First-principles data

At the SevenNet-l3i5 (machine-learned potential) level, the (11-20) surface of Al2PAs [R3m] (9.9 Å film) shows a surface energy σ of 0.76 J/m². According to DFT (LDA), the (010) surface of monoclinic ZrO2 (10.4 Å thick film) (remark: doubtful: the cell's symmetry or starting geometry may have kept it from a lower structure) has a surface energy σ of 2.81 J/m². In experiments on ZrO2 (monoclinic, P21/c), the mean surface energy is 2.9 J/m² (surface enthalpy, hydrated surface, averaged over facets, calorimetry on nanoparticles). According to LAK, the (11-20) surface of RbAsF6 [R-3] (3.8 Å film) (remark: doubtful: it includes the strain energy of another functional's geometry) has a surface energy σ of 0.18 J/m². At the DFT (PBEsol) level, the (0001) surface of Ag [No. 166] (14.0 Å thick film) shows a surface energy σ of 0.99 J/m². Measurements on Ag (Fm-3m) find a mean surface energy of 1.14 J/m² (crystal-vapour). According to DFT (PBE), the (10-10) surface of 2H-GaAs (14.0 Å thick film) has a surface energy σ of 0.48 J/m². Experiment gives GaAs (F-43m) a surface energy of 0.73 J/m² (single crystal, (110) face, indentation bend fracture). At the MACE-MPA-0 (machine-learned potential) level, the (11-20) surface of InAg2 [No. 160] (4.5 Å thick film) shows a surface energy σ of 0.58 J/m². According to PET-OMat-S (machine-learned potential), the (11-20) surface of ordered Ga0.5In0.5As0.5Sb0.5 [No. 156] (8.6 Å thick film) has a surface energy σ of 0.38 J/m². According to r2SCAN+rVV10, the (100) surface of Co2CeSi2 [No. 139] (5.8 Å thick film) has a surface energy σ of 2.36 J/m². According to DFT (PBEsol), the (001) surface of CoFe4 [No. 12] (10.3 Å thick film) (remark: doubtful) has a surface energy σ of 3.95 J/m². According to PW91, the (110) surface of B2 CoHf [No. 221] (8.9 Å thick film) (remark: doubtful: it includes the strain energy of another functional's geometry) has a surface energy σ of 1.82 J/m². At the DFT (PBEsol) level, the (001) surface of S phase (Al2CuMg) (10.6 Å thick film) shows a surface energy σ of 1.58 J/m². According to DFT (PBEsol), the (100) surface of Li2CaSiO4 [I-42m] (7.5 Å film) has a surface energy σ of 1.11 J/m². According to DFT (PBEsol), the (11-20) surface of niccolite (NiAs) (5.5 Å thick film) (remark: doubtful: it includes the strain energy of another functional's geometry) has a surface energy σ of 1.24 J/m². According to PW91, the (10-10) surface of wurtzite CdTe (8.1 Å thick film) (remark: doubtful: it includes the strain energy of another functional's geometry) has a surface energy σ of 0.25 J/m². According to PET-MAD-S 1.6 (machine-learned potential), the (0001) surface of omega-phase Zr (14.7 Å thick film) has a surface energy σ of 2.29 J/m². In experiments on Zr (α (hcp), P63/mmc), the mean surface energy is 1.9 J/m². According to DFT (PBE), the (110) surface of CoCuAl [F-43m] (5.9 Å film) (remark: doubtful) has a surface energy σ of 1.19 J/m². According to DFT (PBEsol), the (001) surface of Mo2WSi6 [No. 71] (9.6 Å thick film) has a surface energy σ of 2.93 J/m². At the DFT (PBE) level, the (10-10) surface of L11 CoPt [R-3m] (4.7 Å film) shows a surface energy σ of 1.86 J/m². At the DFT (PBE) level, the (100) surface of ordered Sn0.5Ge0.5O2 [No. 113] (9.2 Å thick film) (remark: doubtful: it includes the strain energy of another functional's geometry) shows a surface energy σ of 0.94 J/m². At the PBE+D3(BJ) level, the (11-20) surface of Cs2O [No. 166] (8.5 Å thick film) (remark: doubtful: it includes the strain energy of another functional's geometry) shows a surface energy σ of 0.22 J/m². At the DFT (LDA) level, the (111) surface of NiSi2 [Fm-3m] (15.6 Å film) (remark: doubtful: it includes the strain energy of another functional's geometry) shows a surface energy σ of 1.29 J/m². According to DFT (PBEsol), the (100) surface of ScSrSi4 [No. 119] (6.3 Å thick film) has a surface energy σ of 0.83 J/m². At the DFT (LDA) level, the (111) surface of Cu (6.2 Å thick film) (remark: doubtful: it includes the strain energy of another functional's geometry) shows a surface energy σ of 1.84 J/m². In experiments on Cu (Fm-3m), the mean surface energy is 1.7 J/m² (solid-vapor). At the DFT (r2SCAN) level, the (100) surface of ordered Mg0.2Hg0.6Zn0.2Te [No. 44] (9.1 Å thick film) (remark: doubtful: it includes the strain energy of another functional's geometry) shows a surface energy σ of 0.21 J/m².